Calculated properties

r²SCAN gives monoclinic Pd1 Se2 (C2/m) an enthalpy of formation of -0.28 eV atom⁻¹.
r²SCAN predicts that monoclinic Mn2 Pd3 Pt2 (C2/m) has an enthalpy of formation of -0.42 eV atom⁻¹.
r²SCAN gives tetragonal Al2 Co3 Ir2 Ti1 (P-4m2) an enthalpy of formation of -0.63 eV atom⁻¹.
r²SCAN predicts that monoclinic Ba5 Ga4 (C2/m) has an enthalpy of formation of -0.42 eV atom⁻¹.
r²SCAN predicts that monoclinic Ba4 La1 O12 Pt3 (C2/m) has an enthalpy of formation of -2.07 eV atom⁻¹.
r²SCAN predicts that rhombohedral Ag1 Al1 F6 Li2 (R3) has an enthalpy of formation of -3.03 eV atom⁻¹.
r2SCAN+U predicts that Li2MnTiO4 (I-4m2) has an enthalpy of formation of -2.59 eV atom⁻¹.
r2SCAN+rVV10 gives Rb3K2InI6 (C2/m) an enthalpy of formation of -1.49 eV atom⁻¹.
r²SCAN predicts that tetragonal As1 Ca1 Ge1 Ru2 (I4mm) has an enthalpy of formation of -0.67 eV atom⁻¹.
r²SCAN gives V4SiAs2 (I4/mcm) an enthalpy of formation of -0.59 eV atom⁻¹.
r²SCAN predicts that orthorhombic Cu1 O6 Pd2 Pt1 (Cmmm) has an enthalpy of formation of -0.59 eV atom⁻¹.
r2SCAN+U+rVV10 gives rhombohedral I6 Mn1 Rb2 Sr1 (R-3) an enthalpy of formation of -1.49 eV atom⁻¹.
r²SCAN gives low gallium albite (NaGaSi₃O₈) an enthalpy of formation of -2.77 eV atom⁻¹.
r²SCAN predicts that rhombohedral I1 Mo3 S3 (R-3) has an enthalpy of formation of -0.73 eV atom⁻¹.
r²SCAN gives monoclinic C7 La4 (P2₁/c) an enthalpy of formation of -0.33 eV atom⁻¹.
r2SCAN+rVV10 predicts that monoclinic Ce1 K3 La2 S6 (C2/m) has an enthalpy of formation of -2.18 eV atom⁻¹.
r²SCAN gives monoclinic Au4 Pd3 Zn2 (C2/m) an enthalpy of formation of -0.22 eV atom⁻¹.
r²SCAN gives tetragonal Ca2 Ni1 Sn8 (P4/mmm) an enthalpy of formation of -0.24 eV atom⁻¹.
r²SCAN gives tetragonal Cs2 In9 Rb1 (I-4m2) an enthalpy of formation of -0.27 eV atom⁻¹.
r²SCAN predicts that tetragonal Cu1 Ti2 Zr1 (P4/mmm) has an enthalpy of formation of 0.00 eV atom⁻¹.
r²SCAN predicts that tetragonal Al3 Cu1 Ga4 La2 (P-4m2) has an enthalpy of formation of -0.53 eV atom⁻¹.
r²SCAN gives rhombohedral H4 S1 Y2 (R-3m) an enthalpy of formation of -1.19 eV atom⁻¹.
r²SCAN predicts that cubic B1 Ir6 Sn2 (Fm-3m) has an enthalpy of formation of -0.14 eV atom⁻¹.
r²SCAN predicts that orthorhombic Al3 Ca1 Fe2 (Cmcm) has an enthalpy of formation of -0.22 eV atom⁻¹.